BH₃ adsorbed on (110)-oriented molybdenum after prior adsorption of 2.3 C₅H₅ groups per nm² (periodic surface cell of 1.75 square nanometres) was studied in RPBE//rev-vdW-DF2 (remark: the same calculation in rev-vdW-DF2 missed its lab check on clean surfaces), where its adsorption energy (negative if bound) equals -2.38 eV.